titanium nickel arsenide (Ti3Ni4As4) (No. 121), Sn_As center (site 2 of 2), substituted fraction x = 1/12 by HSE (remark: doubtful: the run may have ended in a false, metastable or unconverged electronic or spin state) => calculated largest eigenvalue gap in the neighborhood of the Fermi level 0.552 eV, calculated electronic gap between occupied and empty levels 0.000 eV, M_tot per cell 0.500 Bohr magnetons, largest single-site spin moment (m_max) 0.094 Bohr magnetons
α-cristobalite silica by GGA-PBEsol => calculated energy band gap 5.55 eV; vs expt.: SiO2 (hexagonal, P3121): band gap 8.9 eV (direct)
Ag2PO4 (Fddd), (001) surface, 11.8 Å film by HSE => calculated energy band gap 0.00 eV
A-type Y2O3 (P-3m1), (10-11) surface, 11.1 Å film by HSE => calculated energy band gap 1.25 eV; vs expt.: bulk Y2O3 (Ia-3): band gap 5.6 eV (approximate value)
barium aluminum germanide (BaAl2Ge2) (No. 139) by LDA => DOS near EF (about ±0.2 eV) 0.220 states/eV per atom
La2Mn2CGe2 (No. 12), (010) facet, thickness t = 6.1 Å by MACE-MPA-0 (machine-learned potential) => surface energy σ 1.26 J m⁻²
Cd3ZnS3Te (No. 156), (11-20) facet, thickness t = 6.2 Å by r2SCAN+SOC (remark: doubtful: it includes the strain energy of another functional's geometry) => surface energy σ 0.29 J m⁻²
θ-Al2O3 (C2/m), (100) surface, 11.5 Å film by HSE06@PBE => calculated energy band gap 6.28 eV; vs expt.: bulk Al2O3 (θ, C2/m): band gap 7.4 eV